When HfZrSi2O8 (space group I-4m2) (+3% biaxial strain in the (001) plane, other dimensions held) is calculated with MACE-MPA-0 (machine-learned potential), the softest optical mode frequency at q = 0 (negative if unstable) is 149.6 cm⁻¹.

When TlGaBi2 (space group P4/mmm) is calculated with SevenNet-0 (machine-learned potential), the softest optical mode frequency at q = 0 (negative if unstable) is -57.95 cm⁻¹.

We ran GGA-PBEsol on Ta2SeS (space group P-6m2) and found that its softest optical mode frequency at q = 0 (negative if unstable) is 104.1 cm⁻¹.

When Mg2OsH6 (space group #225) (+1% (111) biaxial strain) is calculated with SevenNet-0 (machine-learned potential), the softest optical mode frequency at q = 0 (negative if unstable) is 119.6 cm⁻¹.

We ran vdW-DF-cx on RuNiSi2 (space group #4) and found that its softest optical mode frequency at q = 0 (negative if unstable) is 142.2 cm⁻¹.

We ran GGA-PBE on aluminium niobate (space group #65) (+0.8% (010) biaxial strain) and found that its softest optical mode frequency at q = 0 (negative if unstable) is -95.21 cm⁻¹, its ε_∞ (isotropic average) is 5.176 and its direction-averaged n(0) is 2.275.

We ran MACE-MPA-0 (machine-learned potential) on Mo2RuCo (space group #123) (in the Ta2RuCo lattice) and found that its softest optical mode frequency at q = 0 (negative if unstable) is -104.3 cm⁻¹.

When HfCrCN (space group #160) is calculated with MACE-MPA-0 (machine-learned potential), the softest optical mode frequency at q = 0 (negative if unstable) is 119.9 cm⁻¹.

We ran PBEsol+D3(BJ)+SOC on Al4TeSeS2 (space group #156) and found that its softest optical mode frequency at q = 0 (negative if unstable) is 29.06 cm⁻¹.

When SrSnHf2O6 (space group Pmm2) is calculated with MACE-MPA-0 (machine-learned potential), the softest optical mode frequency at q = 0 (negative if unstable) is -118.3 cm⁻¹.

When Cd2Br3I (space group P-6m2) is calculated with PET-MAD-S 1.6 (machine-learned potential), the softest optical mode frequency at q = 0 (negative if unstable) is -34.26 cm⁻¹.

We ran r²SCAN on Cu2GaAlO4 (space group P-3m1) and found that its softest optical mode frequency at q = 0 (negative if unstable) is 63.20 cm⁻¹.